First-principles data

| Compound | Space group | Case | Theory | Remark | Result |
|---|---|---|---|---|---|
| hydroxylated α-cristobalite SiO2(101) (single silanols, 4.9 OH/nm²) | - | O atom (in C3H9O4Si; bonded to 2 O) of the adsorbed product of the step O-SiHMe(OEt)* + O3 → O-SiH(OEt)(OOOMe)* (earlier: SiHMe(OEt)2 binds at O-H and loses OEt as EtOH), at a coverage of 0.61/nm² | r2SCAN+rVV10 | the product may have lower forms | shortest bond length O-O 1.40 Å; longest bond length O-O 1.49 Å; height above the adsorbate-free surface's top heavy atom 2.1 Å |
| transition state of the gas-phase abstraction Pt(CH3)2(cod) + NH2 → Pt(CH2)(CH3)(cod) + NH3 | - | doublet path; cod: 1,5-cyclooctadiene | ωB97X-D3(BJ) | - | C-H distance (breaking bond) 1.27 Å; C-H Mayer bond order (breaking bond) 0.63; N-H distance (forming bond) 1.35 Å; N-H Mayer bond order (forming bond) 0.44 |
| Si(111) surface with each topmost Si atom bonded to one H atom | - | etch step (*Si)3Si(OCH3) + HF(g) → (*Si)2SiF(OCH3) + *SiH (HF breaking the Si-Si back bond), cell area 1.15 nm² | r2SCAN+rVV10 | - | zero-point correction to the activation barrier (from the adsorbed state) -0.16 eV; zero-point correction to the transition-state energy (relative to the separated reactants) -0.08 eV; zero-point correction to the adsorption energy before reaction 0.08 eV; zero-point correction to the reaction energy (from the separated reactants to the product) 0.03 eV |
| bond scission step SiH3N(CH3)2* → SiH2N(CH3)2* + H* on the Ni/Si-terminated (111) facet of NiSi at an initial coverage of 6.9 Cl* per nm² | - | supercell area of 1.16 nm² | harmonic transition-state theory on RPBE//rev-vdW-DF2 | the surface itself rearranges; the layer rearranges into a higher form than its reference, and a lower one may exist; may be too fast, as any rise to the separated fragments isn't counted; the reactant is unbound in this method, so this means little | log10 of the forward rate constant in s⁻¹ (200 °C) -2.2; log10 of the forward rate constant in s⁻¹ (300 °C) 0.2; log10 of the forward rate constant in s⁻¹ (400 °C) 1.9 |
| amorphous InGaZnO4 | - | O atom (bonded to 1 In, 1 Ga and 2 Zn; 3.96 Å from the defect) at an O vacancy with one H 2.3 Å away (charge -1; as H on metal; the missing O was bonded to 3 In and 1 Ga; the metals nearest to the vacant site are In at 1.9 Å, In at 1.9 Å, Ga at 2.1 Å, In at 2.6 Å and Ga at 3.6 Å) | LAK on r2SCAN geometries | such values missed their lab check; a learned potential made the glass; it may ionize in a larger cell; metals trap two of the electrons, and in HSE06 such forms are almost never as stable as charge +1; the sign means little, as η is near 1 | quadrupole coupling C_Q of ¹⁷O -2.48 MHz |
| a single Ag adatom on bare NiAl(110) | - | - | transition-state theory on RPBE with r2SCAN+rVV10's prefactor | the same calculation in r2SCAN+rVV10 missed its lab check on barriers | rate per path of hopping in the second easiest direction (25 °C) 1.4e+08 s⁻¹; rate per path of hopping in the second easiest direction (100 °C) 8.9e+08 s⁻¹; rate per path of hopping in the second easiest direction (250 °C) 7.3e+09 s⁻¹; rate per path of hopping in the second easiest direction (400 °C) 2.4e+10 s⁻¹ |
| Ta | P42/mnm | Zn_i | RPBE on r2SCAN geometries | not checked against measurements | solution energy (against bulk Zn) 2.85 eV |
| the transition state of the gas-phase protolysis Ru(C2H5)Cp(CO)2 + H2O2 → Ru(OOH)Cp(CO)2 + C2H6 | - | singlet path, step 2 of 2 | ωB97X-D3(BJ) | - | magnitude of the imaginary frequency 59 cm-1; C-O distance (additional bond between the two reactants) 1.47 Å; C-O Mayer bond order (additional bond between the two reactants) 0.65; total Hirshfeld charge on the first reactant's atoms 0.03 e |
| amorphous SnO2 network | - | one N2 molecule | transition-state theory on r2SCAN+rVV10 | not checked against measurements; a learned potential made the glass; for the intact gas, which may also react with the glass; uncertain by an order of magnitude or more; a real film may be far more permeable; in some cells a lower path may be missing, or what the saddle joins is unconfirmed, or the top is approximate, as no saddle converged | log10 of the permeability in mol/(m s Pa) (dilute gas, 25 °C, median over 5 cells) -98.2; log10 of the permeability in mol/(m s Pa) (dilute gas, 200 °C, median over 5 cells) -67.7; log10 of the permeability in mol/(m s Pa) (dilute gas, 400 °C, median over 5 cells) -52.3 |
| dimerized Ge(100)-(2×1) with one terminal Ge-Br bond per dimer atom | - | etch step (*Ge)GeBr3 + HBr(g) → *GeH + GeBr4(g) (HBr breaking the last Ge-Ge back bond; once the site has reacted with 2 HBr), cell area 1.28 nm² | HSE06-D3(BJ)//r2SCAN+rVV10 | not checked against measurements; includes the strain of a crowded layer | adsorption energy before reaction (negative if bound) -0.23 eV |
| wurtzite GaN | P63mc | W_i, charge +1, spin 1/2, about Cs symmetry, nucleus: Ga with 4 N at 1.93 to 1.95 Å, 4.96 Å from the atom with the most spin, mean of 2 alike | HSE06 | the isotropic part lacks core polarization | principal ⁶⁹Ga hyperfine value (smallest in size) 7.50 MHz; principal ⁶⁹Ga hyperfine value (middle in size) 7.89 MHz; principal ⁶⁹Ga hyperfine value (largest in size) 9.95 MHz |
| W on Ta's site in amorphous Ta39Al14N47 | - | mean over sites | RPBE on r2SCAN geometries | not checked against measurements; a learned potential made the glass; sites were chosen for an easy hop of the host's atom | binding energy to a neighbouring Ta vacancy (positive if they attract) -0.09 eV; barrier to hop into a neighbouring Ta vacancy 1.43 eV; activation energy of the vacancy hop relative to Ta's own (barrier difference less binding) 0.08 eV |